| crystal | symmetry | system | method | result |
|---|---|---|---|---|
| TaMoVCrC2 | #99 | - | PBEsol+DMFT | max. long-lived d moment (PM state) 0.219 μB; largest instantaneous d-electron local moment 1.922 μB; m*/m_band 1.167 |
| Ir3Ni | #187 | - | PBEsol+DMFT | max. long-lived d moment (PM state) 0.186 μB; largest instantaneous d-electron local moment 1.078 μB; m*/m_band 1.203 |
| TiCuZnAl | #47 | - | PBEsol+DMFT | max. long-lived d moment (PM state) 0.288 μB; largest instantaneous d-electron local moment 1.730 μB; m*/m_band 1.198 |
| VW2CN2 | #5 | at a pressure of 10 GPa | PBEsol+DMFT | max. long-lived d moment (PM state) 0.141 μB; largest instantaneous d-electron local moment 1.696 μB; m*/m_band 1.122 |
| V2In | #139 | - | PBEsol+DMFT | max. long-lived d moment (PM state) 0.287 μB; largest instantaneous d-electron local moment 1.941 μB; m*/m_band 1.382 |
| FeIr2 | #164 | - | PBEsol+DMFT | max. long-lived d moment (PM state) 1.760 μB; largest instantaneous d-electron local moment 2.397 μB; m*/m_band 2.796 |
| Ta3Mn2Fe | #123 | - | PBEsol+DMFT | max. long-lived d moment (PM state) 0.616 μB; largest instantaneous d-electron local moment 1.774 μB; m*/m_band 1.543 |
| TaVWSi6 | #42 | - | PBEsol+DMFT | max. long-lived d moment (PM state) 0.140 μB; largest instantaneous d-electron local moment 1.834 μB; m*/m_band 1.099 |
| MnZn3Te4 | #111 | (110) plane strained biaxially by -1.6% | PBEsol+DMFT | max. long-lived d moment (PM state) 4.807 μB; largest instantaneous d-electron local moment 4.827 μB |
| V3S5Se | #156 | lattice fixed to that of Mo3S5Se | PBEsol+DMFT | max. long-lived d moment (PM state) 0.495 μB; largest instantaneous d-electron local moment 1.829 μB; m*/m_band 1.503 |
| L12 Fe3Ga | #221 | (001) plane strained biaxially by -2% | PBEsol+DMFT | max. long-lived d moment (PM state) 1.843 μB; largest instantaneous d-electron local moment 2.351 μB |
| LaNiZnGa | #160 | - | PBEsol+DMFT | max. long-lived d moment (PM state) 0.075 μB; largest instantaneous d-electron local moment 0.972 μB; m*/m_band 1.104 |
| Cr2Mn | #63 | (010) plane strained biaxially by +0.8% | PBEsol+DMFT | max. long-lived d moment (PM state) 0.478 μB; largest instantaneous d-electron local moment 2.030 μB; m*/m_band 1.409 |
| V4N2AsSb | #187 | lattice fixed to that of Ti4N2AsSb | PBEsol+DMFT | max. long-lived d moment (PM state) 0.534 μB; largest instantaneous d-electron local moment 1.909 μB; m*/m_band 1.498 |
| LaCoNiAs2 | I-4m2 | -2% uniaxial strain along [001] | PBEsol+DMFT | max. long-lived d moment (PM state) 0.442 μB; largest instantaneous d-electron local moment 1.414 μB; m*/m_band 1.551 |
| Mg3TiRh4 | P4/mmm | - | PBEsol+DMFT | max. long-lived d moment (PM state) 0.069 μB; largest instantaneous d-electron local moment 1.543 μB; m*/m_band 1.111 |
| TlFeB2O6 | R-3 | on the lattice of InFeB2O6 | PBEsol+DMFT | max. long-lived d moment (PM state) 4.699 μB; largest instantaneous d-electron local moment 4.727 μB |
| ReNiB2 | #38 | - | PBEsol+DMFT | max. long-lived d moment (PM state) 0.042 μB; largest instantaneous d-electron local moment 1.058 μB; m*/m_band 1.089 |
| D019 Fe3Sn | #194 | ε_[1-100] = -0.5%, uniaxial | PBEsol+DMFT | max. long-lived d moment (PM state) 1.913 μB; largest instantaneous d-electron local moment 2.392 μB |
| CaCo2O6 | #162 | ε_[11-20] = +1.5%, uniaxial | PBEsol+DMFT | max. long-lived d moment (PM state) 1.399 μB; largest instantaneous d-electron local moment 1.998 μB; m*/m_band 2.837 |
| α-Ti3C2Si | - | - | PBEsol+DMFT | max. long-lived d moment (PM state) 0.029 μB; largest instantaneous d-electron local moment 1.544 μB; m*/m_band 1.088 |
| Rh2AuZn3 | #65 | - | PBEsol+DMFT | max. long-lived d moment (PM state) 0.033 μB; largest instantaneous d-electron local moment 1.039 μB; m*/m_band 1.085 |
| HfIrCoAl | #216 | - | PBEsol+DMFT | max. long-lived d moment (PM state) 0.715 μB; largest instantaneous d-electron local moment 1.517 μB; m*/m_band 2.327 |
| Cr5Te | #65 | at a pressure of 8 GPa | PBEsol+DMFT | max. long-lived d moment (PM state) 0.276 μB; largest instantaneous d-electron local moment 1.979 μB; m*/m_band 1.327 |